Simulation summary

With AM05, we obtain for the point defect Vac_Si⁰ in Ti3FeAl3Si2 in P31m, #157 (supercell size: 27 atoms, reference: pure elements) (remark: doubtful: it includes the strain energy of another functional's geometry) an E_f of 2.4 eV.

Calculations on the point defect Ca_Y⁰ in CaYAgS3 in P21/m, #11 (supercell size: 24 atoms, reference: pure elements) with mBEEF (remark: doubtful: it includes the strain energy of another functional's geometry) yield an E_f of 1.9 eV.

Calculations on the point defect Sn_Sb⁰ in a sheet of SnBiSbTe4 (28-atom host supercell) with r2SCAN meta-GGA yield a thickness between the outermost atoms of 11.19 angstrom, an average outward breathing displacement of the defect's nearest neighbours of 0.009 angstrom and a maximum atomic displacement in the host lattice of 0.040 angstrom.

With DFT (PBEsol), we obtain for the ZrCuAl(11-20) surface in P-6m2, #187 (6.3 Å slab) an E_surf of 2.0 J/m².

Calculations on a neutral Se vacancy in Bi3Se3O in P63/m (28-atom cell, from the pure elements) with r2SCAN+SOC (remark: doubtful: it includes the strain energy of another functional's geometry) yield an E_f of 1.4 eV.

With r2SCAN+D3(BJ), we obtain for the point defect Vac_Ga⁰ (site 4 of 4) in ordered Sc0.125Ga0.5Al0.375N in Cm, #8 (supercell size: 32 atoms, reference: pure elements) an E_f of 7.7 eV.

Calculations on the YScAu2Ga2(11-20) surface in P-3m1, #164 (4.4 Å slab) with optB88-vdW yield a WF of 4.3 eV.

With PBEsol+DMFT, we obtain for the point defect Vac_Zr⁰ (14-fold site) in Zr6CoSe2 in P31m, #157 (27-atom host supercell) a largest local d moment surviving at long times in the paramagnet of 0.183 μ_B and a largest instantaneous d-shell magnetic moment of 1.483 μ_B.